Compound, Symmetry, Case, Method, Remark, Result
Pt4AuCu (110) surface, "P4/mmm, No. 123", t_film = 7.8 Å, HSE06, -, calculated band-gap energy 0.0 eV
CaPtAl, P-62m, "(10-10) surface, 11.8 Å film", PBEsol, doubtful, average DOS within approximately ±0.2 eV of the Fermi level 0.488 states/eV per atom
Pt3Cu2In, Cmmm, "(010) surface, 6.0 Å film", HSE06, -, calculated band-gap energy 0.0 eV
FeCo5Al6, "Cmmm, No. 65", "neutral aluminum antisite on the cobalt site (site 3 of 3), vs. pure elements, 36 atoms/cell", HSE06, doubtful: it includes the strain energy of another functional's geometry, formation enthalpy 1.8 eV
Sr2AgO2Br, "R-3m, No. 166", "mercury-on-silver substitution, 1 in every 4 substituted", mBEEF, -, calculated largest eigenvalue gap in the neighborhood of the Fermi level 1.734 eV; calculated occupied-unoccupied gap 0.675 eV
Co6ZnCd2Si3, "Cmmm, No. 65", -, r2SCAN+rVV10, -, average DOS within approximately ±0.4 eV of the Fermi level 0.539 states/eV per atom; ΔH_mix relative to Co2ZnSi (P4/mmm) and Co2CdSi (P4/mmm) 16.57 meV per atom
BaCuCrTeS2, "P21/m, No. 11", -, r2SCAN+rVV10, -, total magnetic moment per atom 0.5 μB/atom
Nb2W2S3Se5, Pm, "As substituting for Se (site 1 of 5), 1 in 10", r2SCAN+D3(BJ), -, average DOS within approximately ±0.4 eV of the Fermi level 0.427 states/eV per atom
Mg2YCu9, C2/m, "neutral Mg vacancy, 36-atom cell, from the pure elements", GAM, doubtful: it includes the strain energy of another functional's geometry, formation enthalpy 2.3 eV
In2SeS, "Pmn21, No. 31", -, HISS, -, calculated direct band gap 1.847 eV; directionally averaged hole effective mass (harmonic mean) 0.380 m_e
Cu2InGaO4, Imm2, -, evGW0@PBEsol, -, calculated largest eigenvalue gap in the neighborhood of the Fermi level 1.898 eV; calculated occupied-unoccupied gap 1.898 eV
K2PbSSe, "P-1, No. 2", -, HSE06, -, calculated largest eigenvalue gap in the neighborhood of the Fermi level 1.745 eV; calculated occupied-unoccupied gap 1.745 eV